First-principles data

formula; case; functional; remark; result
Zn_5/h-BN monolayer; lowest-lying isomer found, unreacted with the support; rev-vdW-DF2; "the same calculation in r2SCAN+rVV10 missed its lab check; a larger cell may hold a lower, longer shape"; "per-atom dissociation energy of the supported cluster into isolated adatoms 0.14 eV; E_(N−1) + E_1 − E_N (adsorbed clusters and isolated adatom) 0.14 eV; energy per atom above the bulk-metal reference 0.84 eV; binding energy per atom relative to free atoms (positive = bound) 0.26 eV; E_3 + E_2 − E_N (adsorbed clusters, N the total number of atoms) 0.49 eV"
Ir_2 cluster on Ge(100)-(2×1) with H on both dimer atoms, one apiece; lowest-energy configuration found, surface reaction allowed; HSE06+D3(BJ)//r2SCAN+rVV10; "the same calculation in r2SCAN+rVV10 missed its lab check; it reacts with the surface, and a lower structure may well be missing"; per-atom dissociation energy of the supported cluster into isolated adatoms 0.78 eV
supported Zn_6 cluster on θ-TaN(0001) terminated by a complete NH layer at the next N positions; lowest-lying isomer found, unreacted with the support; r2SCAN+rVV10; "this method missed its lab check; the program warned about an electronic state; the slab's magnetism may be an artefact; an idealized termination"; "per-atom dissociation energy of the supported cluster into isolated adatoms 0.60 eV; energy per atom above the bulk-metal reference 0.88 eV; binding energy per atom relative to free atoms (positive = bound) 0.80 eV"
Sn_2 cluster adsorbed on a freestanding MoS₂ monolayer with a top-side S vacancy concentration of 1/16; lowest-lying isomer found, unreacted with the support; GGA-PBEsol; "the same calculation in r2SCAN+rVV10 missed its lab check; each separated part has a vacancy of its own; the flat form isn't level"; "per-atom dissociation energy of the supported cluster into isolated adatoms -0.20 eV; E_(N−1) + E_1 − E_N (adsorbed clusters and isolated adatom) -0.40 eV"
Nb6 cluster adsorbed on clean MgO(100); lowest-lying isomer found, unreacted with the support; rev-vdW-DF2; the same calculation in r2SCAN+rVV10 missed its lab check; "per-atom dissociation energy of the supported cluster into isolated adatoms 3.37 eV; E_(N−1) + E_1 − E_N (adsorbed clusters and isolated adatom) 4.37 eV; energy per atom above the bulk-metal reference 2.32 eV; E_4 + E_2 − E_N (adsorbed clusters, N the total number of atoms) 3.67 eV; E_3 + E_3 − E_N (adsorbed clusters, N the total number of atoms) 5.55 eV"
In_2/ZnO(101̄0) (wurtzite, bare surface); lowest-lying isomer found, unreacted with the support; rev-vdW-DF2; the same calculation in r2SCAN+rVV10 missed its lab check; "per-atom dissociation energy of the supported cluster into isolated adatoms -0.29 eV; E_(N−1) + E_1 − E_N (adsorbed clusters and isolated adatom) -0.59 eV; binding energy per atom relative to free atoms (positive = bound) 2.12 eV"
6-atom Co nanocluster on the CH₃-capped Si(111) surface, one CH₃ per top Si atom; lowest-lying isomer found, unreacted with the support; rev-vdW-DF2; "the same calculation in r2SCAN+rVV10 missed its lab check; may include a change of the surface itself; an atom lies within the surface; the lowest form lies wholly beneath the top layer; a larger cell may hold a lower, longer shape"; "per-atom dissociation energy of the supported cluster into isolated adatoms 1.09 eV; E_(N−1) + E_1 − E_N (adsorbed clusters and isolated adatom) 2.29 eV; energy per atom above the bulk-metal reference 0.46 eV; binding energy per atom relative to free atoms (positive = bound) 4.71 eV; E_4 + E_2 − E_N (adsorbed clusters, N the total number of atoms) 3.29 eV; E_3 + E_3 − E_N (adsorbed clusters, N the total number of atoms) 3.27 eV"
Ru_2 adsorbed on TMS-functionalized α-cristobalite SiO₂(101) (2.4 O-TMS and 2.4 OH groups per nm²); lowest-lying isomer found, unreacted with the support; r2SCAN+rVV10; "this method missed its lab check; may include a change of the surface itself; an atom lies within the surface; rests on an intact structure that is metastable against reacting with the surface; the flat form isn't level"; "per-atom dissociation energy of the supported cluster into isolated adatoms 1.12 eV; E_(N−1) + E_1 − E_N (adsorbed clusters and isolated adatom) 2.24 eV; energy per atom above the bulk-metal reference 4.63 eV; binding energy per atom relative to free atoms (positive = bound) 2.04 eV"
Mn_6 cluster adsorbed on Cu(100); lowest-lying isomer found, unreacted with the support; RPBE; "the same calculation in r2SCAN+rVV10 missed its lab check; a larger cell may hold a lower, longer shape"; "per-atom dissociation energy of the supported cluster into isolated adatoms 0.41 eV; E_(N−1) + E_1 − E_N (adsorbed clusters and isolated adatom) 0.61 eV; binding energy per atom relative to free atoms (positive = bound) 2.56 eV; E_4 + E_2 − E_N (adsorbed clusters, N the total number of atoms) 0.67 eV; E_3 + E_3 − E_N (adsorbed clusters, N the total number of atoms) 0.88 eV"
cluster of 3 Sn atoms on a single layer of 1T-HfS₂; lowest-lying isomer found, unreacted with the support; GGA-PBEsol; the same calculation in r2SCAN+rVV10 missed its lab check; "per-atom dissociation energy of the supported cluster into isolated adatoms 0.02 eV; E_(N−1) + E_1 − E_N (adsorbed clusters and isolated adatom) 0.30 eV"
Re_2 cluster adsorbed on Ag(111); lowest-lying isomer found, unreacted with the support; r2SCAN+rVV10; this method missed its lab check; "per-atom dissociation energy of the supported cluster into isolated adatoms 1.34 eV; E_(N−1) + E_1 − E_N (adsorbed clusters and isolated adatom) 2.67 eV; energy per atom above the bulk-metal reference 4.41 eV; binding energy per atom relative to free atoms (positive = bound) 3.55 eV"
Ta_2 adsorbed on bare NiSi(010) in the Pnma setting with b as the shortest cell edge; lowest-energy configuration found, surface reaction allowed; r2SCAN+rVV10; "this method missed its lab check; may include a change of the surface itself; it reacts with the surface, and a lower structure may well be missing; the thin slab distorts; the surface is metastable, as it has a lower form"; "per-atom dissociation energy of the supported cluster into isolated adatoms 0.35 eV; energy per atom above the bulk-metal reference 0.05 eV"
antimony cluster of 4 atoms on Ru(0001) precovered with a complete H layer in fcc threefold hollows; lowest-lying isomer found, unreacted with the support; RPBE; "the same calculation in r2SCAN+rVV10 missed its lab check; includes the adatoms' reaction with the surface's H"; "per-atom dissociation energy of the supported cluster into isolated adatoms -0.14 eV; E_(N−1) + E_1 − E_N (adsorbed clusters and isolated adatom) -0.33 eV"
2-atom Mg cluster on TiN(111) terminated by a complete NH layer at the positions of the next N layer; lowest-lying isomer found, unreacted with the support; GGA-PBEsol; "the same calculation in r2SCAN+rVV10 missed its lab check; an idealized termination"; "per-atom dissociation energy of the supported cluster into isolated adatoms 0.08 eV; E_(N−1) + E_1 − E_N (adsorbed clusters and isolated adatom) 0.16 eV; energy per atom above the bulk-metal reference 0.03 eV; binding energy per atom relative to free atoms (positive = bound) 1.69 eV"
a 6-atom Nb cluster on monolayer 1T-PtSe2; lowest form found, unreacted with the surface; rev-vdW-DF2; "the same calculation in r2SCAN+rVV10 missed its lab check; an atom lies within the surface; includes the cost of undoing the adatoms' reaction with the surface; a much lower form may have been missed; a larger cell may hold a lower, longer shape; includes a reaction with the surface; rests on an intact structure that is metastable against reacting with the surface; the flat form isn't level"; per-atom dissociation energy of the supported cluster into isolated adatoms -1.19 eV
Re3 supported on 4H-SiC(0001) with one H bonded to every surface Si atom; lowest-energy configuration found, surface reaction allowed; GGA-PBEsol; "the same calculation in r2SCAN+rVV10 missed its lab check; it reacts with the surface, and a lower structure may well be missing"; "per-atom dissociation energy of the supported cluster into isolated adatoms 1.42 eV; energy per atom above the bulk-metal reference 3.18 eV; binding energy per atom relative to free atoms (positive = bound) 5.60 eV"